Computed values

With MS-B86bl, we obtain for MoPt$_{2}$Cu [#123] a near-Fermi-level density of states (DOS, window half-width ≈ 0.2 eV) of 0.494 states/eV per atom and a Fermi velocity averaged over the Fermi surface of 5.662 10⁵ m/s.

With HSE06, we obtain for Al$_{2}$C [#164] a near-Fermi-level density of states (DOS, window half-width ≈ 0.2 eV) of 0.106 states/eV per atom.

Calculations on BaYPd2P2 [P-3m1] with HSE06 yield a near-Fermi-level density of states (DOS, window half-width ≈ 0.2 eV) of 0.186 states/eV per atom, a Voigt–Reuss–Hill shear modulus of 42.00 GPa, a VRH-averaged elastic modulus E of 109.5 GPa, an elastic constant C$_{11}$ of 174.5 GPa, an elastic constant C$_{12}$ of 91.65 GPa and an elastic constant C$_{13}$ of 47.13 GPa.

With HSE06, we obtain for Zn2CuAl3 [P-3m1] a near-Fermi-level density of states (DOS, window half-width ≈ 0.2 eV) of 0.353 states/eV per atom.

Calculations on YRhC$_{2}$ [#38] (-1% [010] uniaxial strain) with HSE06 yield a near-Fermi-level density of states (DOS, window half-width ≈ 0.2 eV) of 0.119 states/eV per atom, an energy relative to the unstrained structure of 0.854 meV per atom and a uniaxial stress (+ tensile, − compressive) of -2.196 GPa.

Calculations on AgAl$_{7}$ [#10] with WC yield a near-Fermi-level density of states (DOS, window half-width ≈ 0.2 eV) of 0.389 states/eV per atom.

With BEEF-vdW, we obtain for YHfIr$_{2}$Al [#119] (keeping the YTiIr$_{2}$Al lattice) a near-Fermi-level density of states (DOS, window half-width ≈ 0.2 eV) of 0.660 states/eV per atom.

Calculations on VCr$_{7}$ [#139] with AM05 yield a near-Fermi-level density of states (DOS, window half-width ≈ 0.2 eV) of 0.605 states/eV per atom.

With HSE03+SOC, we obtain for NbRuIrCo [#47] (-1.6% biaxial strain parallel to (001)) a near-Fermi-level density of states (DOS, window half-width ≈ 0.2 eV) of 0.517 states/eV per atom, a Fermi velocity averaged over the Fermi surface of 5.406 10⁵ m/s, an energy relative to the unstrained structure of 11.83 meV per atom and a mean in-plane normal stress in the tension-positive convention of -8.911 GPa.

With WC, we obtain for MgY$_{2}$ScAs [#123] a near-Fermi-level density of states (DOS, window half-width ≈ 0.2 eV) of 1.207 states/eV per atom.

With vdW-DF3-opt1, we obtain for Pd$_{5}$ZnP [#123] a near-Fermi-level density of states (DOS, window half-width ≈ 0.2 eV) of 0.405 states/eV per atom.

With LDA (VWN), we obtain for Co$_{2}$AlSi [#123] a near-Fermi-level density of states (DOS, window half-width ≈ 0.2 eV) of 0.611 states/eV per atom, a Fermi velocity averaged over the Fermi surface of 3.182 10⁵ m/s, a spin polarization ratio near the Fermi energy of 1.11 % and a maximum local spin moment of 0.444 μB.